Calculated properties

According to r2SCAN, rhombohedral Al4C3 in R-3m (ε_biax = +3.6% in the (11-20) plane, all other strains zero) (remark: doubtful) has a CBM effective mass of 0.33 m0.
According to PBE, SrZnO2 in P4/mmm has a formation energy per atom of -1.75 eV per atom.
At the r2SCAN level, Ru5Pt3 in P-6m2 (-2% isotropic strain within the (0001) plane) shows a strain component in the direction normal to (0001) of 1.574 %.
At the PBE level, Au2In2Bi in P3m1 shows a density of 10.76 g cm⁻³, a mean NN distance of 2.885 Å, a cell parameter a of 4.676 Å, a c lattice constant of 13.57 Å and an average distance from the Au site to its first coordination shell of 3.124 Å.